First-principles data

bare Ru(0001) surface, tetrakis(dimethylamido)hafnium adsorbed on a full inhibitor layer of octylphosphonic acid (bound by OctPO3H2 → PC8H18O3* + ½ H2; 5.7 per nm²), less one molecule per cell,, lateral cell area: 1.57 nm² by r²SCAN+rVV10 (remark: the reference layer relaxed to a lower form) -> nearest molecule-to-inhibitor H-H distance 2.08 Å, h(Hf) of the precursor above the uppermost heavy atom of the unperturbed layer 0.9 Å, sum of the Bader net atomic charges over the adsorbed molecule 0.01 e
a-HfO2 with an OH site density of 6.7 sites/nm², Hf(NO3)4 adsorbed on a full inhibitor layer of acetic acid (bound by AcOH + OH* → C2H3O2* + H2O; 6.7 per nm²), lateral cell area: 1.19 nm² by transition-state theory on optB88-vdW//r²SCAN+rVV10 (remark: not checked against measurements; one patch of a glass that a learned potential made; with estimated vibrations) -> kB T² d ln k_des/dT for molecular desorption at 250 °C 1.68 eV, log10 of the first-order rate constant for molecular desorption in s⁻¹ at 150 °C -0.2, log10 of the first-order rate constant for molecular desorption in s⁻¹ at 250 °C 3.6, log10 of the first-order rate constant for molecular desorption in s⁻¹ at 350 °C 6.2
bare Cu(110) surface, reaction [C4H9S]* + HfCl4 → Cl* + [C4H9S]HfCl3 at a full inhibitor layer of butanethiol (bound by BuSH → C4H9S* + ½ H2; 5.6 per nm²), lateral cell area: 1.08 nm² by optB88-vdW//r²SCAN+rVV10 (remark: not checked against measurements; from a constrained structure, not a true saddle; the top may be a constrained point on the way into the layer) -> apparent activation energy relative to the separated reactants 1.44 eV
bare TiN(100), reaction [C5H7O2]* + Mo(CO)6 → [C5H7O2]Mo(CO)5* + CO at a full inhibitor layer of acetylacetone (enol) (bound by Hacac → C5H7O2* + ½ H2; 3.4 per nm²), 1.78 nm² cell, gas at 10 Pa by transition-state theory on r²SCAN+rVV10 (remark: not checked against measurements; from a constrained structure, not a true saddle; its electronic state is in doubt; with estimated vibrations) -> log10(ν / s⁻¹) of the reaction out of the adsorbed state at 250 °C 10.6, log10 of the rate constant from the adsorbed state in s⁻¹ at 250 °C -27.3
amorphous SiO2 with 4.1 OH per nm², reaction Ru(PhEt)(Et-chd) → Ru(PhEt)* + Et-chd (Ru(PhEt)(Et-chd) = (1-ethyl-1,4-cyclohexadiene)(ethylbenzene)ruthenium) at a full inhibitor layer of (dimethylamino)trimethylsilane (bound by SiMe3(NMe2) + H* → SiC3H9* + C2H7N; 2.8 per nm²), less one molecule per cell,, 1.45 nm² cell by ωB97M-V//r²SCAN+rVV10 (remark: not checked against measurements; from a constrained structure, not a true saddle; one patch of a glass that a learned potential made; the constraint may raise the top; the slab has a lower form; the true top may be higher) -> apparent activation energy relative to the separated reactants 1.72 eV, reaction barrier from the adsorbed state 2.69 eV, increase in TS energy caused by the inhibitor, relative to the uninhibited surface, each at its best site 1.33 eV
Cu2O(100) slab with 5.6 bridge-bonded OH per nm² (native Cu oxide model), reaction O-[C6H11]* + HfCl4 → O-HfCl3* + [C6H11]Cl at a full inhibitor layer of 3-hexyne (bound by hexyne + H* → C6H11*; 2.8 per nm²), lateral cell area: 1.43 nm² by r²SCAN+rVV10 (remark: an unconfirmed saddle) -> d(Hf–O) of the reacting pair at the TS 1.91 Å, d(C–O) of the reacting pair at the TS 2.23 Å, d(Hf–Cl) of the reacting pair at the TS 3.53 Å
bare W(110) surface, reaction Hf(NEtMe)4 → Hf(NEtMe)3* + NEtMe* (Hf(NEtMe)4 = tetrakis(ethylmethylamido)hafnium) at a full inhibitor layer of butanethiol (bound by BuSH → C4H9S* + ½ H2; 6.1 per nm²), less one molecule per cell,, 10 Pa gas pressure, 1.48 nm² cell by transition-state theory on optB88-vdW//r²SCAN+rVV10 (remark: not checked against measurements; from a constrained structure, not a true saddle; the reference layer relaxed to a lower form; with estimated vibrations) -> log10 of the rate constant from the adsorbed state in s⁻¹ at 250 °C -58.4
amorphous Al2O3 with 7.2 F per nm², tricarbonyl(2,3-dimethylbutadiene)ruthenium adsorbed, 1.11 nm² cell by ωB97M-V//r²SCAN+rVV10 (remark: not checked against measurements; one patch of a glass that a learned potential made; the slab has a lower form) -> E_ads of the molecule (negative = bound) -1.17 eV